First-principles data

gaseous SOF3⁻, singlet, anion of: trifluorooxosulfur by ωB97X-D3(BJ) → widest F–S–O angle 106 degrees